DFT results

When tetragonal CuScSe₂ (space group P-42₁m) (lattice fixed to that of ScCuS₂) is calculated with r2SCAN+D3(BJ) (remark: without LO-TO splitting), the highest zone-center phonon frequency is 322 cm⁻¹.

When Tl2CdF4 (space group I4/mmm) is calculated with DFT (PBEsol) (remark: without LO-TO splitting), the highest zone-center phonon frequency is 414 cm⁻¹.

When CoSb2-type IrN₂ (uniaxial [010] strain of +1.2%) is calculated with DFT (r2SCAN) (remark: without LO-TO splitting), the highest zone-center phonon frequency is 877 cm⁻¹.

When monoclinic Cu₂AuPtPd (space group Cm) is calculated with PET-OMat-S (machine-learned potential) (remark: without LO-TO splitting), the highest zone-center phonon frequency is 196 cm⁻¹.

When NiPt (space group Pm-3m) is calculated with HISS (remark: without LO-TO splitting), the highest zone-center phonon frequency is 235 cm⁻¹.

When rhombohedral Al₂Ga₃In₂P₇ (space group R3m) is calculated with DFT (r2SCAN) (remark: without LO-TO splitting), the highest zone-center phonon frequency is 461 cm⁻¹.

When tetragonal Mg₂SSe (space group P-4m2) is calculated with DFT (PBEsol) (remark: without LO-TO splitting), the highest zone-center phonon frequency is 326 cm⁻¹.

When cubic PdFr₂H₆ (space group Fm-3m) (at p = 3 GPa) is calculated with PBEsol+D3(BJ) (remark: without LO-TO splitting), the highest zone-center phonon frequency is 1982 cm⁻¹.